r²SCAN+rVV10 run on CoTeSe2 (P2_1/m) finished: unscreened Drude plasma frequency ħω_p = 2.46 eV, lowest principal unscreened plasma frequency = 1.49 eV, lowest plasmon excitation energy = 19.77 eV, solar absorptivity of the opaque material = 52 %, visible light transmittance of a 10 nm film = 25 %, bandwidth of hyperbolic dispersion = 0.00 eV
r²SCAN+rVV10 run on La4Sb2AsN2 (C2/m) finished: mean atoms-in-molecules (AIM) charge on La = 1.72 e, mean atoms-in-molecules (AIM) charge on Sb = -0.95 e, mean atoms-in-molecules (AIM) charge on As = -1.66 e, mean atoms-in-molecules (AIM) charge on N = -1.65 e
r2SCAN run on Rh2NiMgN (P4/mmm) finished: Im ε_inter at ħω = 3 eV = 7.7, Im ε_inter at ħω = 5 eV = 6.4
r²SCAN+rVV10 run on C14H14AgN5O3 (P2/c) finished: EFG tensor eigenvalue Vzz for Ag = -20.3 ×10²¹ V/m², η of the EFG at Ag = 0.49
r2SCAN run on In2AuCu (Amm2) finished: plasma frequency ωp = 7.88 eV, RMS Fermi velocity = 12.2 ×10⁵ m/s, ρ0λ product = 9.94 ×10⁻¹⁶ Ω m², ħω_p,min = 7.65 eV, largest principal value of ωp = 8.23 eV, ρλ product along the best axis = 9.08 ×10⁻¹⁶ Ω m²
r²SCAN+rVV10 run on In2BiNaBr6 (P2_1/c) finished: per-atom electron population of the occupied Br(4p) states = 5.4, occupied Br 4p band centre relative to the VBM = -2.35 eV
r²SCAN+U run on WAmRa2O6 (Fm-3m) finished: plasma frequency ωp = 0.78 eV, RMS Fermi velocity = 1.52 ×10⁵ m/s, ρ0λ product = 147 ×10⁻¹⁶ Ω m², spin polarization of the current = 100 %
r²SCAN+SOC run on ThCu2Ca2S5 (C2/m) finished: energy separation of the spin-split valence bands = 0.00 meV, α (VB spin splitting) = 0.00 eV Å, spin splitting ΔCB = 0.00 meV, linear spin-splitting coefficient of the conduction band = 0.00 eV Å
r²SCAN+rVV10 shifted to the HSE06 gap run on NaSn3SbTe5 (R3m) finished: calculated onset–gap separation (E_onset − E_gap) = 0.19 eV, direct absorption onset at α = 10 μm⁻¹ = 1.18 eV, α at 589 nm (direct transitions only) = 93 per μm, ideal solar conversion efficiency of a 0.5 micron thick PV cell without phonon-assisted absorption = 4.6 %
r2SCAN run on Sc3CSeF (P2_1/m) finished: mean atoms-in-molecules (AIM) charge on Sc = 1.52 e, mean atoms-in-molecules (AIM) charge on C = -2.26 e, mean atoms-in-molecules (AIM) charge on Se = -1.46 e, mean atoms-in-molecules (AIM) charge on F = -0.84 e
r²SCAN+rVV10 run on La8Sb5Se (I-4) finished: mean atoms-in-molecules (AIM) charge on La = 1.29 e, mean atoms-in-molecules (AIM) charge on Sb = -1.76 e, mean atoms-in-molecules (AIM) charge on Se = -1.52 e
r²SCAN+rVV10 run on CH2N4 (P1) finished: Pugh's ratio B/G = 2.14, longitudinal speed of sound = 4.28 km s⁻¹, sound velocity vT (shear mode) = 2.30 km s⁻¹, mean sound velocity vm = 2.57 km s⁻¹, T_Debye = 354 K, minimum lattice thermal conductivity κ_min = 1.1 W/(m K)
r2SCAN run on Ni2CaGe (Pmmn) finished: Im ε_inter at ħω = 0.5 eV = 11, Im ε_inter at ħω = 0.75 eV = 19, Im ε_inter at ħω = 1 eV = 27, Im ε_inter at ħω = 1.25 eV = 25, Im ε_inter at ħω = 1.5 eV = 18, Im ε_inter at ħω = 2 eV = 15
r²SCAN+rVV10 run on C16H15NO3 (P-1) finished: mean atomic volume = 9.2 Å3/atom
r2SCAN run on BiLiSeS (R3m) finished: splitting of the top two valence bands = 0.76 eV
r²SCAN+U run on Zn2FeIrO6 (P21/c) finished: Fermi-level density of states = 0.11 per eV per atom
r²SCAN+U run on NiAg2SrF6 (P2_1/c) finished: Js = 0.16 T
r2SCAN run on ZnAuYCa (P4mm) finished: density of states at the Fermi level with spin-orbit coupling = 0.56 per eV per atom
r²SCAN+rVV10 run on Pt4BiTe8 (R-3m) finished: unscreened Drude plasma frequency ħω_p = 3.05 eV, lowest principal unscreened plasma frequency = 2.80 eV, lowest plasmon excitation energy = 7.66 eV, −Re(ε)/Im(ε) at a wavelength of 633 nm = 0.17, solar absorptivity of the opaque material = 43 %, visible light transmittance of a 10 nm film = 25 %
r²SCAN+rVV10 run on C18H18N4O8S2Zn (P-1) finished: G = 10.8 GPa, Young's modulus of elasticity = 28.6 GPa, Poisson's ratio = 0.32, ρ = 1.89 g cm⁻³, bulk modulus of elasticity = 19.9 GPa, elastic anisotropy (universal index) = 6.2
r2SCAN run on OsInO4 (P2_1/c) finished: effective electron mass m*e (∥ [101]) = 0.90 mₑ, effective electron mass m*e (∥ [10−1]) = 1.9 mₑ, electron mass parallel to the b-axis = 2.4 mₑ
r2SCAN run on Cu9SbAs2S12 (I-42m) finished: Cu 3d PDOS at EF (states/eV/Cu atom) = 0.065, Sb 5s PDOS at EF (states/eV/Sb atom) = 0.014, Sb 5p PDOS at EF (states/eV/Sb atom) = 0.003, As 4s PDOS at EF (states/eV/As atom) = 0.027, As 4p PDOS at EF (states/eV/As atom) = 0.005, S 3p PDOS at EF (states/eV/S atom) = 0.063
r2SCAN run on ZnSr2Ge3 (Fmmm) finished: ρλ figure of merit along the worst transport axis = 67.7 ×10⁻¹⁶ Ω m²
GW (G0W0@r²SCAN) run on SnBeAsP (Cc) finished: calculated E_gap = 1.58 eV
r2SCAN run on ZnSc (Pnma) finished: distance between the nearest scandium and zinc atoms = 2.71 Å, dNN(Zn–Zn) = 2.72 Å
r²SCAN+rVV10 run on C16H17IN2O3 (P-1) finished: formation energy relative to the convex hull = 180 meV/atom, cohesive energy per atom = 4.90 eV per atom, ρ = 1.77 g cm⁻³, energy of formation including the spin-orbit interaction = -0.215 eV per atom
r²SCAN+rVV10 run on Bi3Ca10Sb3 (P-62m) finished: per-atom electron population of the occupied Bi(6s) states = 1.8, band center ε_6s − EF of occupied Bi states = -11.27 eV, per-atom electron population of the occupied Bi(6p) states = 4.9, band center ε_6p − EF of occupied Bi states = -2.66 eV, per-atom electron population of the occupied Sb(5s) states = 1.8, band center ε_5s − EF of occupied Sb states = -9.62 eV
r²SCAN+rVV10 run on C16H17NO5 (P-1) finished: EFG tensor eigenvalue Vzz for N = 2.61 ×10²¹ V/m², η of the EFG at N = 0.64, abs(CQ) for N = 1.29 MHz, max. NQR freq. (N) = 1.18 MHz
r²SCAN+U run on NiCuKF6 (Ima2) finished: total magnetic moment per atom = 0.00 μB per atom
r²SCAN+rVV10 run on SnPb5Br12 (C2/m) finished: mean atoms-in-molecules (AIM) charge on Pb = 1.19 e, mean atoms-in-molecules (AIM) charge on Sn = 1.19 e, mean atoms-in-molecules (AIM) charge on Br = -0.60 e
r2SCAN run on HfTcRhSn (F-43m) finished: mean Hf Bader volume = 12.7 Å^3, mean Tc Bader volume = 18.6 Å^3, mean Rh Bader volume = 18.8 Å^3, mean Sn Bader volume = 16.7 Å^3
r²SCAN+rVV10 run on Ca5As8 (C2/m) finished: enthalpy of formation = -1.00 eV per atom